C8H11Cl2CuN2 in No. 2 by HSE06 hybrid DFT -> calculated minimum vertical gap between the valence and conduction bands 3.49 eV, calculated band gap including spin-orbit coupling 3.44 eV
RbCuGa2Br8 in No. 147 by r²SCAN+rVV10 shifted to the HSE06 gap -> n⊥c (λ = 589 nm) 1.97, n (E ∥ c, λ = 589 nm) 1.94
AgAuS2 in P21/c by r2SCAN meta-GGA -> E_hull 0.0 meV atom⁻¹, atomization energy per atom 3.17 eV/atom, ρ 7.39 g/cm³, formation energy per atom including spin-orbit coupling -0.135 eV/atom
Rb3YF6 in I4/mmm by r²SCAN shifted to the HSE06 gap -> n⊥c (λ = 589 nm) 1.38, n (E ∥ c, λ = 589 nm) 1.39